First-principles data

r²SCAN predicts that A15 Nb₃Pb has a total magnetic moment per atom of 0.08 μ_B/atom.
r²SCAN gives Sc₂CuAuSi₂ (space group P3m1) a volume of 16.7 A^3/atom.
r2SCAN+rVV10 predicts that Hg₂CdF₆ (space group P6̄2m) has a volume of 12.2 A^3/atom.
r²SCAN predicts that Cs2Ag3ZrF12 (space group R-3m) has a maximum magnetic moment on an individual atom of 0.58 μ_B and a spontaneous magnetization of 0.10 T.
r²SCAN predicts that LaGdI6 (space group R3) (remark: the magnetic order is undecided) has a total magnetic moment per atom of 0.88 μ_B/atom.
GGA-PBE gives PrB₂O₄Br (space group P1̄) (remark: 4f moments left out) a total magnetic moment per atom of 0.00 μ_B/atom.
PBE linear response gives Co₄NiPt (space group P6̄) (transition: Curie) a Weiss temperature from linear-response exchange parameters of 1856 K and a width of the magnon spectrum calculated by linear response of 662 meV.
r²SCAN predicts that CsLiSe (space group P2₁3) has a volume of 30.4 A^3/atom.
r2SCAN+U gives SrCoF₄ (space group I4₁/a) a total magnetic moment per atom of 0.00 μ_B/atom.
GGA-PBE gives Ca₁₂La (space group I4/m) an E_f of 0.03 eV per atom.
When BCN (hexagonal) is measured, the density is 2.237 g/cm³ (powder, X-ray density, sample 2 of 3, X-ray diffraction). GGA-PBE predicts that BCN (space group R3m) has a density ρ of 1.68 g/cc, a decomposition energy (negative if stable) of 174 meV per atom and an E_coh of 7.13 eV per atom.
r²SCAN predicts that Y₃Au₇In₂ (space group I4/mmm) has an E_f of -0.74 eV per atom.